Computed values

According to r²SCAN ΔSCF on r²SCAN+rVV10 geometries, a Ti atom (in C6H18N3Ti; bonded to 3 N, and to As of the surface) of the adsorbed product of the step Ti(NMe2)4 → Ti(NMe2)3* + NMe2* on bare (110) face of GaAs (coverage 0.74 per nm²) (remark: not checked against measurements; the product may have lower forms; less sure for a transition metal in a compound) has an initial-state part of the Ti 2p3/2 shift (relative to Ti bonded to 4 N in gaseous Ti(NMe2)4) of 2.42 eV. According to PBE0-D3(BJ)//ωB97X-D3(BJ), the Cl⁻ + ScCl2·THF channel in gas-phase DEA to the adduct ScCl3·THF (thf: tetrahydrofuran) (remark: not checked against measurements) has a thermochemical threshold energy at 0 K of 1.68 eV. At the DFT-PBEsol level, polar orthorhombic (Pca21) ZrO2 with Mg on 3.12% of the cation sites and W on 3.12% of the cation sites (stress-free, one quasi-random Zr30MgWO64 cell, uniform polarization reversal with oxygen crossing the cation planes, through Pbcm) (remark: not checked against measurements) shows a switching barrier of 133.5 meV per formula unit, an energy of the reversed state relative to the start, with the dopants left in place of -0.9 meV per formula unit and a spontaneous polarization (half the charge switched along c) of 67.7 μC/cm². According to PBEsol on HSE06 geometries, C_O–Cl_O in sapphire (Al2O3) (charge 0, spin 1/2, about C1 symmetry, nucleus: Al with 5 O at 1.86 to 2.08 Å and 1 C at 1.90 Å, 1.9 Å from the atom with the most spin) (remark: the isotropic part lacks core polarization) has an isotropic ²⁷Al hyperfine coupling a of -14.0 MHz and an axial ²⁷Al hyperfine coupling b (A∥ = a + 2b) of 3.51 MHz. At the ωB97M-V//ωB97X-D3(BJ) level, the gas-phase dissociation P(SiMe3)Cl2⁺ → P(SiMe3)Cl + Cl⁺ (remark: not checked against measurements) shows a dissociation energy at 0 K of 8.32 eV. At the r²SCAN molecular dynamics level, the recoil ejection of Hf from the surface of hydroxylated monoclinic HfO2(001), with 7.6 bridging OH per nm², then modified (OH replaced by F: 5.7 per nm²) (kick along the outward normal to the Hf atom, which has 4 Hf-O and 2 Hf-F bonds to the surface and lies 1.16 Å below the highest atom, 1.06 nm² cell at 0 K, one trajectory after a recoil of 21.52 eV, the departing fragment being the kicked atoms with any ligands that hung on them, less any that have broken away) (remark: may be off, as the trajectory didn't conserve energy well) shows a rise of the departing fragment (at 110.8 fs) of 3.53 Å, a rise of the departing fragment (at 136.04 fs) of 4.01 Å, a rise of the departing fragment (at 166 fs) of 4.50 Å, a rise of the departing fragment (at 191.5 fs) of 5.00 Å, a rise of the departing fragment (at 221.5 fs) of 5.51 Å and a rise of the departing fragment (at 253 fs) of 6.02 Å. According to r²SCAN+rVV10, SiH(NMe2)3 adsorbed on bare InP(110) (coverage 0.68 per nm², intact) (remark: this method missed its lab check) has an adsorption energy (negative if bound) of -1.13 eV. At the DFT (r2SCAN) level, an O atom (bonded to 3 Ga at 1.83 to 1.93 Å) in Ga2O3 in the amorphous state (defect-free, quenched sample 7) (remark: such values missed their lab check; a learned potential made the glass) shows a quadrupole coupling C_Q of ¹⁷O of 5.52 MHz and a field-gradient asymmetry η of 0.33. At the ωB97X-D3(BJ) level, the abstraction ScBr3(g) + GeH3(g) → ScBr2(g) + GeH3Br(g) shows a Sc-Br distance (reacting bond in the first reactant) of 2.41 Å, a Sc-Br Mayer bond order (reacting bond in the first reactant) of 1.12 and a Hirshfeld charge on the Sc in the first reactant of 0.59 e. According to HSE06 on r²SCAN+rVV10 geometries, polar orthorhombic (Pca21) HfO2 with Y on 6.25% of the cation sites and compensating vacancies on 1.56% of the O sites ((001) film at +1% biaxial strain, one quasi-random Hf30Y2O63 cell, uniform polarization reversal with the polar and spacer layers swapping roles) has a computed band gap (at the transition state) of 5.00 eV. At the B3LYP-D4/C-PCM level, the first transition state in the aqueous cleavage of the Si-Si bond of SiF-Si at a corner of a ten-atom cage cut from silicon and capped with H, as on a (111) face (a cluster model of silicon) by OH⁻ with N(CH3)4⁺ (3 further explicit waters, etchant at 1 mol/L, its parts already together, associative path; at this point: Si-O forms) shows a Si-Si distance (bond to the leaving group) of 2.372 Å, a magnitude of the imaginary frequency of 69 cm-1, a Si-O distance (forming bond) of 3.014 Å and an angle between the forming bond and the bond to the leaving group of 173 degrees. At the harmonic transition-state theory on optB88-vdW//rev-vdW-DF2 level, SiClI* → SiI* + Cl* on Co/Si-terminated CoSi2(110) (remark: the same calculation in rev-vdW-DF2 missed its lab check on barriers; the barrier may be too low, as DFT didn't follow the whole path) shows a log10 of the forward rate constant in s⁻¹ (200 °C) of 8.0, a log10 of the forward rate constant in s⁻¹ (300 °C) of 8.8, a log10 of the forward rate constant in s⁻¹ (400 °C) of 9.4 and a log10 of the backward rate constant in s⁻¹ (300 °C, per site at unit coverages) of 7.6. At the HSE06 on r²SCAN+rVV10 geometries level, wurtzite AlN co-doped with Ca (16.7% of cation sites) and Ti (16.7% of cation sites) ((0001) film at +1% biaxial strain, one quasi-random Al32Ca8Ti8N48 cell, lowest unconstrained path found for polarization reversal in 48 formula units) shows a computed band gap (at the transition state) of 2.68 eV. At the HSE06-D3(BJ)//r²SCAN+rVV10 level, the reaction GeH3(g) + H* → GeH4(g) (abstraction by a radical) at a surface Ge atom on Ge(110) surface covered with adsorbed hydrogen (1.36 nm² cell) (remark: r2SCAN+rVV10 missed its lab check on barriers; no saddle was found) shows an overall barrier (largest rise from any state to a later one, desorption included) of 0.25 eV. According to rev-vdW-DF2, an ordered monolayer of the phosphonic acid C18H39O3P (R-PO(OH)2 → RPO3H* + ½ H2, R = octadecyl) on clean Ru(0001) (remark: not checked against measurements; a small difference, which magnifies errors) has a reaction energy per added molecule (on going from 3.17 to 3.97 per nm², negative if favourable) of -4.0 eV and a reaction energy per added molecule (on going from 3.97 to 4.54 per nm², negative if favourable) of -3.9 eV. At the DFT (r2SCAN) level, an In atom (bonded to 6 O; to 7 O without the defect; 2.33 Å from the defect) at an O vacancy (charge 0; the missing O was bonded to 1 In and 2 Ga; nearest metals Ga at 1.5 Å, Ga at 1.6 Å, In at 2.3 Å, Zn at 2.9 Å and Zn at 2.9 Å) in amorphous phase of In-Ga-Zn-O with 1:2:1 cation stoichiometry (remark: not checked against measurements; a learned potential made the glass; with the core hole its sign may differ) shows an initial-state In 1s binding-energy shift (relative to its element's mean in the defect-free film) of 0.25 eV and an initial-state In 1s binding-energy shift (relative to the same atom without the defect) of 0.25 eV. At the HISS level, a Tc_Cd center in cubic CdTe (net spin 4 μB at charge +1 and 5 μB at charge 0) (remark: the spin is unsure; from an extrapolated curve; such barriers missed their lab check, and real ones can be far lower) shows a Marcus capture barrier (electron capture at charge +1) of 2.34 eV, a classical capture barrier from the configuration-coordinate curves (hole capture at charge 0) of 0.04 eV and a Marcus capture barrier (hole capture at charge 0) of 0.05 eV. According to r²SCAN-D4/SMD//B3LYP-D4, the aqueous cleavage of the Si-H bond of Si(SiH3)3-H (a cluster model of silicon) by HF2⁻ (2 further explicit waters, etchant at 1 mol/L, associative path) (remark: this method missed its lab check) has a Gibbs energy of the reactant complex relative to the separated reactants (25 °C) of 31.5 kJ/mol, a Gibbs energy of the first transition state relative to the separated reactants (Si-F forms, 25 °C) of 75.9 kJ/mol, a Gibbs energy of the intermediate relative to the separated reactants (adduct, 25 °C) of 68.5 kJ/mol and a Gibbs energy of the product complex relative to the separated reactants (25 °C) of -26.2 kJ/mol. At the r²SCAN+rVV10 level, the band of the twist of NH2 bonded to Hf and Si (mixed with the rock of NH2 bonded to Hf and Si; the lower in wavenumber of 2 such; one mode per cell) at the reacting site after the step N-HfCl2(NH2)* + NH3 → N-HfCl(NH2)2* + HCl (earlier: HfCl4 binds at N-H and loses Cl as HCl, then NH3 replaces the grafted group's Cl with NH2, releasing HCl) on β-Si3N4(0001) with surface densities of 6.0 nm⁻² for NH2 and 6.0 nm⁻² for NH (1.5 nm² cell) (remark: the product may have lower forms) shows a share of the named motion in the band of 71 %. According to binary-encounter-Bethe (BEB) theory on G0W0 levels//ωB97X-D3(BJ), gaseous Ga(OAc) (name: (acetato)gallium) (remark: not checked against measurements) has a total electron-impact ionization cross section at 10 eV of 0.112 Å², a total electron-impact ionization cross section at 12 eV of 0.522 Å², a total electron-impact ionization cross section at 15 eV of 1.49 Å², a total electron-impact ionization cross section at 20 eV of 3.70 Å², a total electron-impact ionization cross section at 30 eV of 7.03 Å² and a total electron-impact ionization cross section at 50 eV of 10.1 Å². According to rev-vdW-DF2, atomic F on the Si-terminated C49-TiSi2(021) surface (axes a < c < b, the most weakly bound atom of an adsorbed layer of 4.9 F atoms/nm² (4 per cell), with the others left on the surface, most stable site) (remark: the real surface would probably be partly covered by its own adatoms) has a vibrational frequency of F in the fixed host (lowest of three modes) of 88 cm⁻¹, a vibrational frequency of F in the fixed host (middle of three modes) of 99 cm⁻¹ and a vibrational frequency of F in the fixed host (highest of three modes) of 588 cm⁻¹. According to HSE06 ΔSCF, a Si atom (bonded to 3 O at 1.60 to 1.61 Å and 1 N at 1.73 Å; bonded to the added O; 0.8 Å into the amorphous SiO2 from the interface) at an N dangling bond (backed by two Si) with O in place of the N (charge 0; 0.1 Å into the amorphous SiO2 from the interface) in a stack of nitrided SiO2 on Si(110) (remark: atoms' shifts narrowly missed their lab check; one small model of the interface; the frozen core made Si's shifts 12% too large in test molecules; includes this model's interface dipole) has a core-level Si 2p binding-energy shift (relative to the mean line inside the Si without the defect) of 2.79 eV. At the rev-vdW-DF2 level, the band of the Si-O stretch of OH bonded to Si (mixed with the bend of OH bonded to Si; motion of the slab's own bonds; the lower in wavenumber of 2 such; 3 modes per cell) at the reacting site before the step O-H* + Hf(MeCp)2Me(OMe) → O-Hf(MeCp)2Me* + MeOH on α-cristobalite SiO2(101) surface with 4.9 single silanol groups per nm² (1.6 nm² cell) (remark: such values missed their lab check in r2SCAN+rVV10) shows a harmonic wavenumber (intensity-weighted mean) of 883 cm-1. According to ωB97X-D3(BJ), the gas-phase protolysis WOF4 + PH3 → WO(PH2)F3 + HF has an activation entropy at 298 K and 1 bar (from separated reactants, singlet path) of -149.4 J/(mol K) and a zero-point contribution to the activation enthalpy (from separated reactants, singlet path) of 0.0 kJ/mol. At the TASK on r²SCAN+rVV10 geometries level, a shorted capacitor of polar (Pca21) Hf0.5Zr0.5O2 (001) between B-ended ZrB2(0001) electrodes (8 cation planes thick, ordered alloy, AlB2-type ZrB2 strained to fit the film, abrupt single-domain model, polarization counted from cubic fluorite) (remark: the same calculation in r2SCAN+rVV10 missed its lab check; includes any change in the interface's bonding) shows a change in the electron barrier on polarization switching (pointing away from the electrode minus toward it) of -0.86 eV. According to r²SCAN on HSE06 geometries, Ge_La–Ge_La in hexagonal La2O3 in P-3m1, no. 164 (charge +1, spin 1/2, about C1 symmetry, nucleus: Ge with 4 O at 1.75 to 1.79 Å, part of the defect, 3.76 Å from the atom with the most spin) (remark: this charge is never the stable one; the isotropic part lacks core polarization) has an isotropic ⁷³Ge hyperfine coupling a of -0.55 MHz and an axial ⁷³Ge hyperfine coupling b (A∥ = a + 2b) of -0.16 MHz. According to LDA + Kubo-Greenwood on PBEsol geometries, Ge randomly substituted for W in W in Im-3m, no. 229 (12.0 per 100 lattice sites, atoms at rest, averaged over directions) (remark: spin-orbit coupling, which is left out, would probably raise it) has a residual resistivity of 117 μΩ cm and a residual resistivity per defect concentration of 9.8 μΩ cm per % of sites. According to DD-PBE0 on HSE06 geometries, Al_Ga–Li_Ga in wurtzite GaN in P63mc, no. 186 (charge -1, spin 1/2, about C1 symmetry) has a net spin on all the Al atoms of 0.00 electrons, a net spin on all the Ga atoms of -0.01 electrons, a net spin on all the Li atoms of 0.02 electrons and a net spin on all the N atoms of 1.00 electrons. According to rev-vdW-DF2, the surface reaction N2H4(ads) + Cl(ads) → NH2NH(ads) + HCl(ads) on Mo(321) bearing 7.2 preadsorbed Cl per nm² (1.11 nm² cell) (remark: the barrier may be too high, as the path starts above the reactants' lowest state) has a N-H distance in the transition state (breaking bond) of 1.36 Å, a H-Cl distance in the transition state (forming bond) of 1.50 Å, a magnitude of the transition state's imaginary frequency (rigid slab) of 481 cm-1, a net Bader charge on the adsorbate in the transition state of -0.49 e and a zero-point correction to the forward barrier of -0.18 eV. According to G0W0@ωB97X-D3(BJ)//ωB97X-D3(BJ), gaseous SbCl3(PH3) (name: trichloro(phosphine)antimony) has a binding energy of occupied level 1 (counted from the highest, with levels of like energy grouped) of 10.0 eV. At the DFT (r2SCAN) level, Rh2Si in Pnma, no. 62 (Co2Si-type structure, axes b < a < c, in shear on (010) along [001], other stresses relaxed) shows a true shear stress (at 1.4% shear strain) of 1.35 GPa, a true shear stress (at 3.5% shear strain) of 3.32 GPa, a true shear stress (at 7% shear strain) of 6.28 GPa, a true shear stress (at 10.5% shear strain) of 8.42 GPa, a true shear stress (at 12.2% shear strain) of 9.01 GPa and a true shear stress (at 14% shear strain) of 9.04 GPa. According to PBE0-D3(BJ)/SMD//B3LYP-D4, the aqueous oxidation of the Si-B bond of SiF3-BH3⁻ (a cluster model of boron-doped silicon) by peracetic acid (3 further explicit waters, etchant at 1 mol/L, multistep oxidation) (remark: this method missed its lab check) has a Gibbs energy of the reactant complex relative to the separated reactants (25 °C) of 25.4 kJ/mol, a Gibbs energy of the intermediate relative to the separated reactants (adduct, 25 °C) of 93.3 kJ/mol, a Gibbs energy of the second transition state relative to the separated reactants (B-O forms, Si-B breaks, O-O breaks and H transfer, 25 °C) of 103.0 kJ/mol and a Gibbs energy of the product complex relative to the separated reactants (25 °C) of -415.8 kJ/mol.